Ti$_2$FeCoSb$_2$ (No. 122), Vac$_\text{Fe}^{0}$, 24-site supercell by DFT-PBEsol => density of states within about 0.4 eV of the Fermi level 0.824 states/eV per atom, spin polarisation near the Fermi level -16.44 %, net spin moment of the cell 1.64 μB, largest spin moment on one atom 0.786 μB